Computed values

## additional S atom in a-TiSi, mean over cells
r2SCAN on a learned potential's geometries results
remark: one hop may have a higher saddle; an unconverged hop may be higher; a learned potential made the glass
mean hop length along the easiest endless path: 1.3 Å

## an extra C atom in amorphous Ir45Ta55, mean over cells
r2SCAN on a learned potential's geometries results
remark: a learned potential made the glass
mean hop length along the easiest endless path: 1.4 Å

## an extra B atom in amorphous Ti42Si8N50, mean over cells
r2SCAN on a learned potential's geometries results
remark: an unconverged hop may be higher; a learned potential made the glass
mean hop length along the easiest endless path: 1.1 Å

## additional C atom in a-TaC, mean over cells
r2SCAN on a learned potential's geometries results
remark: the chain of hops may not join up in DFT; exchange with the host's own atoms wasn't searched, and may be easier; a learned potential made the glass
mean hop length along the easiest endless path: 1.2 Å